DFT results

Q: What does RPBE at r2SCAN's lattice give for the Hᵢ–V_{Sb} pair in GaSb-I (charge state 0, Cs symmetry)?
A: The H–Ga bond length at the defect (64-site supercell, single k-point) is 1.589 Å.